DFT results

| crystal | case | functional | remark | C_Q (e²qQ/h) of ¹⁷O [MHz] |
|---|---|---|---|---|
| low-density a-InGaZnO4 (ρ = 5.53 g/cm³) | O atom (bonded to 2 In and 1 Zn; 2.99 Å from the defect) at an O vacancy holding two H (charge 0; as two H on metals; the missing O was bonded to 1 In and 2 Ga; nearest metals Ga at 1.6 Å, In at 2.2 Å, Ga at 2.5 Å, Zn at 2.9 Å and Ga at 3.6 Å) | HSE06 on r2SCAN geometries | such values missed their lab check; a learned potential made the glass | 5.97 |